N-site P (P_N) in cubic Sr3NBi in Pm-3m (substituted fraction x = 1/7) was studied in PET-OMat-S (machine-learned potential), where its substitutional energy equals -0.05 eV.
Within BEEF-vdW, Co substituting for Mn in theta-MnN in I4/mmm (1 in 16) is found to have an electronic DOS in a window of about ±0.4 eV centered on the Fermi energy of 0.434 states/eV per atom, a spin polarization near the Fermi level of 6.07 %, a total spin moment per cell of 1.77 μB and a largest local magnetic moment (spin contribution) of 3.271 μB.
Within HSE06 hybrid DFT, rhombohedral ScIr2Ga4 in R-3m is found to have an electronic DOS in a window of about ±0.4 eV centered on the Fermi energy of 0.358 states/eV per atom.
Ta-site Mo (Mo_Ta) in cubic TaCo2Al in Fm-3m (substituted fraction x = 1/8) was studied in GGA-PBEsol, where its substitutional energy equals 1.09 eV.